Simulation summary

| Crystal | Symmetry | System | Functional | Remark | Result |
|---|---|---|---|---|---|
| ferroelectric orthorhombic HfO2 | - | Hf-site Mg adjacent to Hf-site Ti | HSE06 hybrid DFT | - | metastable (−1/−2) CTL above the VBM 1.09 eV; metastable (−1/−2) CTL below the CBM 5.00 eV |
| alpha-quartz O2Si | - | Si-site As adjacent to Si-site Zr | HSE06 hybrid DFT | - | metastable (+1/0) CTL above the VBM 4.34 eV; metastable donor ionization energy (+1/0) 3.45 eV |
| m-O2Zr | - | O-site N adjacent to Zr-site Nb | r2SCAN meta-GGA | - | metastable (+4/+3) CTL above the VBM 0.50 eV; metastable (+3/+2) CTL above the VBM 0.88 eV; metastable (+2/+1) CTL above the VBM 0.85 eV; metastable (+1/0) CTL above the VBM 0.58 eV |
| gallium nitride GaN | - | Ga-site Mg adjacent to N-site P | r2SCAN meta-GGA | Mg_Ga–P_N(+5) may not be converged; Mg_Ga–P_N can rearrange into a lower defect | metastable (+5/+4) CTL above the VBM 1.11 eV |
| alpha-Al2O3 | R-3c | Cl on O's site next to Si on Al's site | HSE06 hybrid DFT | - | metastable (+2/+1) CTL above the VBM 6.55 eV; metastable (+2/+1) CTL below the CBM 1.55 eV; metastable (+1/0) CTL above the VBM 5.61 eV; metastable donor ionization energy (+1/0) 2.49 eV |
| monoclinic hafnium zirconium oxide HfZrO4 | No. 7 | Hf-site Ga, ordered alloy structure | PBE0 | - | metastable (−1/−2) CTL above the VBM 5.84 eV |